Calculated properties

* 4H-SiC (P63mc), Mg on Si's site, on the quasi-cubic site of Si, net spin 3 μB at charge +1 and 2 μB at charge 0: r2SCAN (remark: such values missed their lab check) spectral width of the emission at T = 0 K (e⁻ capture, initial q = +1) 0.28 eV
* alpha-quartz SiO<sub>2</sub> (P3<sub>2</sub>21), silicon self-interstitial (Si<sub>i</sub>), μ<sub>tot</sub>(q = +3) = 1 μB, μ<sub>tot</sub>(q = +2) = 0 μB: r2SCAN (remark: one charge is never the lowest (negative U); an unsure charge correction; such values missed their lab check) spectral width of the emission at T = 0 K (e⁻ capture, initial q = +3) 0.66 eV
* β-Si<sub>3</sub>N<sub>4</sub>, interstitial iron (Fe<sub>i</sub>), total spin moment of 3 μB in the -1 charge state and 2 μB in the -2 charge state, with a metastable structure in the -2 charge state: HSE06 (remark: such values missed their lab check) free-to-bound emission linewidth at 0 K (hole capture in charge state -2) 0.53 eV
* wurtzite GaN (P63mc), Co on Ga's site, net spin 4 μB at charge 0 and 3 μB at charge -1: HISS (remark: such values missed their lab check) spectral width of the emission at T = 0 K (e⁻ capture, initial q = 0) 0.48 eV, free-to-bound emission linewidth at 0 K (hole capture in charge state -1) 0.48 eV
* baddeleyite-type HfO<sub>2</sub>, selenium substitutional on oxygen (Se<sub>O</sub>), O site surrounded by 3 Hf atoms averaging 2.08 Å away, m<sub>tot</sub>(q = +1) = 1 μB, m<sub>tot</sub>(q = 0) = 0 μB: DD-r²SCAN (remark: it has rearranged away from the named sites; one charge is never the lowest (negative U); the host also self-traps holes; such values missed their lab check) free-to-bound emission linewidth at 0 K (hole capture in charge state 0) 0.46 eV
* diamond cubic Si (Fd-3m), interstitial Ir, net spin 1 μB at charge 0 and 0 μB at charge -1: HISS (remark: such values missed their lab check) spectral width of the emission at T = 0 K (e⁻ capture, initial q = 0) 0.10 eV, free-to-bound emission linewidth at 0 K (hole capture in charge state -1) 0.11 eV
* diamond-cubic Ge, rhenium on a lattice site (Re<sub>Ge</sub>), μ<sub>tot</sub>(q = 0) = 1 μB, μ<sub>tot</sub>(q = -1) = 0 μB: HISS (remark: such values missed their lab check) spectral width of the emission at T = 0 K (e⁻ capture, initial q = 0) 0.08 eV, free-to-bound emission linewidth at 0 K (hole capture in charge state -1) 0.08 eV
* C (Fd-3m), beryllium on a lattice site (Be<sub>C</sub>), μ<sub>tot</sub>(q = -1) = 1 μB, μ<sub>tot</sub>(q = -2) = 0 μB: HSE06 (remark: such values missed their lab check) spectral width of the emission at T = 0 K (e⁻ capture, initial q = -1) 0.49 eV, free-to-bound emission linewidth at 0 K (hole capture in charge state -2) 0.44 eV
* wurtzite AlN (P63mc), interstitial C, net spin 1 μB at charge +1 and 2 μB at charge 0: HSE06 (remark: the spin is unsure; such values missed their lab check) spectral width of the emission at T = 0 K (e⁻ capture, initial q = +1) 0.56 eV, free-to-bound emission linewidth at 0 K (hole capture in charge state 0) 0.65 eV
* zinc-blende SiGe (F-43m), interstitial H, an ordered alloy, net spin 0 μB at charge +1 and 1 μB at charge 0, in a metastable form at charge 0: HSE06 (remark: one charge is never the lowest (negative U); such values missed their lab check) spectral width of the emission at T = 0 K (e⁻ capture, initial q = +1) 0.07 eV, free-to-bound emission linewidth at 0 K (hole capture in charge state 0) 0.10 eV
* beta-Ga<sub>2</sub>O<sub>3</sub> (C2/m), nitrogen substitutional on oxygen (N<sub>O</sub>), O site, CN = 3 (Ga), d<sub>avg</sub> = 1.87 Å, M = 1 μB (q = 0), 0 μB (q = -1), metastable at q = -1: HISS (remark: the host also self-traps holes; such values missed their lab check) free-to-bound emission linewidth at 0 K (hole capture in charge state -1) 0.58 eV
* Si2N2O (Cmc21), vacancy of N, net spin 1 μB at charge 0 and 0 μB at charge -1: r2SCAN (remark: the same atoms are lower as another defect; such values missed their lab check) spectral width of the emission at T = 0 K (e⁻ capture, initial q = 0) 0.64 eV, free-to-bound emission linewidth at 0 K (hole capture in charge state -1) 0.63 eV